First-principles data

Crystal  Symmetry  System  Theory  Remark  Result
MgZn3Po4  P-43m  -  hybrid DFT (HSE06)  -  cell parameter a 6.432 Å; density 6.591 g cm⁻³; mean NN distance 2.774 Å
In4Ge4Te3S  Pm  -  r2SCAN+rVV10  doubtful: the gap is so narrow that the bands may be crossed or inverted  theoretical band gap 0.12 eV
tetragonal HfFePtSi2  I-4m2  at the lattice parameters of HfFeNiSi2  DFT (PBEsol)  -  density of states N(E) averaged over approximately E_F ± 0.2 eV 0.396 states/eV per atom; Hill-averaged shear modulus G_H 125.6 GPa; E_VRH 330.9 GPa; C11 417.5 GPa; C12 252.9 GPa; C13 219.4 GPa
tetragonal Y5Cu4Ga  P4/mmm  -  PET-MAD-S 1.6 (machine-learned potential)  -  Hill-averaged shear modulus G_H 31.75 GPa; E_VRH 82.43 GPa; C11 109.6 GPa; C12 45.95 GPa; C13 48.05 GPa; C33 109.2 GPa
PbHg3Te4  Amm2  Amm2 order  hybrid DFT (HSE06)  -  theoretical band gap 0.00 eV
cubic Be5Fe  F-43m  ε_[001] = +3%, uniaxial  optB88-vdW+SOC  -  theoretical band gap 0.00 eV
tetragonal VRhPtPd  P4mm  -  hybrid DFT (HSE06)  -  enthalpy of formation -0.42 eV atom⁻¹
trigonal MoCr3Al2C2  P3m1  under biaxial strain of +0.5% in the (10-10) plane  OFR2  -  density of states N(E) averaged over approximately E_F ± 0.2 eV 0.749 states/eV per atom
monoclinic Cu2HgGeSeTe3  Cm  -  SevenNet-0 (machine-learned potential)  -  enthalpy of formation -0.17 eV atom⁻¹
orthorhombic Ag2GeSiTe4  Fmm2  ε_[001] = -1%, uniaxial  PET-OMat-S (machine-learned potential)  -  elastic strain energy 0.182 meV per atom; uniaxial stress (tension positive) -0.184 GPa
cubic MnRu2Zn  Fm-3m  -  DFT (r2SCAN)  not the ground state; doubtful  density 10.06 g cm⁻³; mean NN distance 2.586 Å; cell parameter a 5.971 Å; average Mn-site bond length (8 nearest neighbors) 2.586 Å
orthorhombic TlPbI2Br  Pmmm  under 1.5 GPa  GLLB-SC  -  theoretical smallest valence-to-conduction band gap at the same k-point 2.299 eV
Ti6ZnSn  P4/mmm  +1.5% biaxial strain in the (001) plane  PET-MAD-S 1.6 (machine-learned potential)  -  atomic volume 17.2 Å³/atom
CSe2  P42/mnm  at 3 GPa  rVV10  without LO-TO splitting  highest-frequency Γ mode without LO–TO splitting 1232 cm^-1
orthorhombic In4NP2As  Pmm2  -  PET-MAD-S 1.6 (machine-learned potential)  without LO-TO splitting  highest-frequency Γ mode without LO–TO splitting 485 cm^-1
cubic TiIrCoRu  F-43m  -  DFT (PBEsol)  without LO-TO splitting  highest-frequency Γ mode without LO–TO splitting 207 cm^-1